monoclinic HgZn₆O₇ (103) [C2, no. 5] by r²SCAN+rVV10 → semi-local DFT electron affinity (EA) 5.17 eV, semilocal ionization energy 6.18 eV